B3LYP-D4/C-PCM with 12 explicit outer waters run on aqueous [La(NH2OH)(H2O)7]³⁺, dodecahedral, singlet, ligand bound by 1 O on N, protonated at amine N; ligand, in any protonation state: hydroxylamine finished: mean bond length from La to the ligand's O on N = 2.591 Å, average La–O distance to the coordinated water molecules = 2.633 Å, H-bond count with outer waters (solute as donor) = 13, count of accepted hydrogen bonds from outer-sphere water = 3